First-principles data

[r²SCAN] potassium indium germanide K₄In₄Ge₁₉ [P-43n, cubic]: density = 4.95 g/cm^3, energy relative to competing phases = 53 meV/atom, crystal binding energy relative to isolated atoms = 3.32 eV per atom
[r2SCAN+U] MgAlCrO4 [Imma]: density = 4.00 g/cm^3, energy relative to competing phases = 2 meV/atom
[r2SCAN+rVV10] wurtzite AlSb [P6₃mc, hexagonal]: density = 4.23 g/cm^3, energy relative to competing phases = 7 meV/atom, crystal binding energy relative to isolated atoms = 3.50 eV per atom; vs measured: AlSb (F-43m): density 4.26 g/cm³ (300 K), cohesive energy 3.6 eV per atom
[r²SCAN] hafnium zirconium carbide Hf₂ZrC₃ [P-3m1, trigonal]: density = 10.57 g/cm^3, energy relative to competing phases = 2 meV/atom, crystal binding energy relative to isolated atoms = 7.96 eV per atom, total DOS at the Fermi energy = 0.12 per eV per atom